1. SrH2S2 [P-3m1], neutral H vacancy, 45-atom cell: vdW-DF-C09 (remark: doubtful: differences from other cells or methods may come from unequal k-meshes, smearings or other settings) highest spin magnetic moment among all atomic sites 0.710 μ_B